First-principles data

Compound, Symmetry, Functional, Result
In4Te3, Pnnm, r2SCAN+rVV10, "indium 5s occupation number per atom 1.3; indium 5s band centre (filled states only, valence band top at zero) -4.96 eV; indium 5p occupation number per atom 1.6; tellurium 5s occupation number per atom 1.7; tellurium 5s band centre (filled states only, valence band top at zero) -11.32 eV; tellurium 5p occupation number per atom 4.3"
Li2ZnCl4, Fd-3m, r2SCAN meta-GGA, EFG asymmetry parameter η at the Cl site 0.00; abs(CQ) for Cl 23.0 MHz; highest zero-field quadrupole resonance frequency of the Cl nuclei 11.5 MHz
tetragonal LaBiO₂Cl₂, No. 99, r2SCAN meta-GGA, "bismuth 6p occupation number per atom 1.3; bismuth 6p band centre (filled states only, valence band top at zero) -2.97 eV; oxygen 2p occupation number per atom 4.9; oxygen 2p band centre (filled states only, valence band top at zero) -1.74 eV; chlorine 3p occupation number per atom 5.5; chlorine 3p band centre (filled states only, valence band top at zero) -1.66 eV"
Mn22CoC6, Fm-3m, r2SCAN meta-GGA, ΔEf 0.01 eV per atom
K3Na3HgF8, R-3m, r2SCAN meta-GGA, energy separation between the two highest valence bands 0.00 eV
orthorhombic BaLa₅Zn₆, No. 65, r2SCAN meta-GGA, bulk modulus B 43 GPa
monoclinic K₂Pb₃Br₈, No. 12, r2SCAN shifted to the HSE06 gap + SOC, direct absorption onset at α = 1 μm⁻¹ 3.48 eV; calculated absorption onset energy minus bandgap 0.14 eV; direct absorption onset at α = 10 μm⁻¹ 3.74 eV; direct-transition absorption coefficient α(589 nm) 0.00 per μm; ideal solar cell efficiency for a 0.5 μm thick absorber with direct absorption only 1.3 %
Ba11Cd6Sb12, C2/m, r2SCAN+rVV10, convex hull distance ΔE_hull 0.0 meV per atom; crystal binding energy relative to isolated atoms 3.32 eV per atom; theoretical density 5.78 g/cm^3; ΔEf with SOC -1.045 eV per atom
monoclinic ordered Ga₀.₁₂₅Al₀.₈₇₅N, No. 8, r2SCAN meta-GGA, shear modulus 130 GPa; tensile modulus 323 GPa; transverse contraction ratio 0.24; theoretical density 3.65 g/cm^3; incompressibility K 209 GPa; universal anisotropy 0.04
triclinic Fe₇(AsO₄)₆, No. 2, HSE06 hybrid DFT, calculated VBM–CBM gap 1.58 eV
tetragonal V₂Pd₃, No. 139, r2SCAN meta-GGA, interband ε2 at 0.5 eV 93; interband ε2 at 0.75 eV 73; interband ε2 at 1 eV 52; interband ε2 at 1.25 eV 40; interband ε2 at 1.5 eV 32; interband ε2 at 2 eV 23
tetragonal Sr₂Pt₃AuBi₄, No. 115, r2SCAN+rVV10, principal component of the electric field gradient at the strontium site -0.81 ×10²¹ V/m²; EFG asymmetry parameter η at the Sr site 0.19; abs(CQ) for Sr 5.98 MHz; highest zero-field quadrupole resonance frequency of the Sr nuclei 0.994 MHz
monoclinic C₁₀H₈Cl₄O₆Pb, No. 15, r2SCAN+rVV10, average Pb Bader charge 1.54 e; average H Bader charge 0.18 e; average C Bader charge 0.52 e; average O Bader charge -1.23 e; average Cl Bader charge -0.19 e
monoclinic FeMoO₄, No. 14, r2SCAN+U shifted to the HSE06 gap, refractive index for 589 nm light polarised at an angle of 6° to the a-axis 2.23; refractive index at 589 nm in a direction 4° from the b axis 2.26; refractive index at 589 nm nearly normal to the ab plane 2.29
Fe4Co8Ga3Ge, R-3m, r2SCAN + SOC, MAE density -0.043 MJ/m³; magnetic anisotropy energy (MAE) -0.0041 meV per magnetic atom; spin part of the magnetisation 1.36 T
triclinic Re₄Al₁₁, No. 2, r2SCAN meta-GGA, elastic tensor component C24 9.4 GPa; elastic tensor component C25 3.3 GPa; elastic tensor component C26 -3.9 GPa; elastic tensor component C34 1.3 GPa; elastic tensor component C35 6.8 GPa; elastic tensor component C36 -18.4 GPa